Compound	Case	Functional	Remark	¹⁷O C_Q [MHz]	EFG asymmetry parameter η
low-density a-InGaZnO4 model with ρ = 4.75 g·cm⁻³	O atom (bonded to 2 In and 1 Ga; 3.36 Å from the defect) at an O vacancy holding one H (charge -1; as H on metal; the missing O was bonded to 2 In and 1 Ga; nearest metals Ga at 1.7 Å, In at 2.6 Å, Ga at 3.2 Å, Zn at 3.3 Å and In at 3.5 Å)	r²SCAN	such values missed their lab check; a learned potential made the glass; it may ionize in a larger cell; metals trap two of the electrons, and in HSE06 such forms are almost never as stable as charge +1; the sign means little, as η is near 1	4.15	0.96